PET-OMAD-S (machine-learned potential) predicts that AgIn (P-3m1) has a softest optical mode frequency at q = 0 (negative if unstable) of 33.62 cm-1.